DFT results

compound & theory & remark & result \\
\hline
the reaction MoOCl3* + AlH3* → AlH3Cl* + MoOCl2* on Mo(110) & harmonic transition-state theory on RPBE//rev-vdW-DF2 & a bond is so stretched that an adsorbate may be little more than its pieces; only an estimate, as no saddle converged; further bonds break past the saddle & log10 of the reverse rate coefficient in s⁻¹ per surface site at 300 °C, for unit coverages of the reacting species -0.1 \\
the reaction Ti(N(CH3)2)2(Cp)* → Ti(N(CH3)2)2* + (Cp)* on Si-terminated C54-TiSi2(111) & harmonic transition-state theory on rev-vdW-DF2 & this method missed its lab check on barriers; the surface itself rearranges; the barrier may be too low, as DFT didn't follow the whole path; DFT didn't follow the whole path & log10 of the reverse rate coefficient in s⁻¹ per surface site at 300 °C, for unit coverages of the reacting species 5.3 \\
elementary step SiH$_{3}$* + * → SiH$_{2}$* + H* on Ru(10$\bar{1}$1) & harmonic transition-state theory on rev-vdW-DF2 & this method missed its lab check on barriers & log10 of the reverse rate coefficient in s⁻¹ per surface site at 300 °C, for unit coverages of the reacting species 10.4 \\
surface reaction MoO$_{2}$Br$_{2}$* + SiH$_{3}$* ⟶ MoO$_{2}$Br* + SiH$_{3}$Br* on the Si-terminated tetragonal MoSi$_{2}$(112) slab & harmonic transition-state theory on rev-vdW-DF2 & this method missed its lab check on barriers; the surface itself rearranges & log10 of the reverse rate coefficient in s⁻¹ per surface site at 300 °C, for unit coverages of the reacting species 3.8 \\
elementary step RhH(CO)$_{4}$* + * → RhH(CO)$_{3}$* + CO* on Rh(111) & harmonic transition-state theory on optB88-vdW//rev-vdW-DF2 & the same calculation in rev-vdW-DF2 missed its lab check on barriers; the barrier may be far too high, as the path may not begin at the reactant's lowest pose; it probably has a faster way to split & log10 of the reverse rate coefficient in s⁻¹ per surface site at 300 °C, for unit coverages of the reacting species 1.2; log10 of the reactive sticking probability at 300 °C 0.0 \\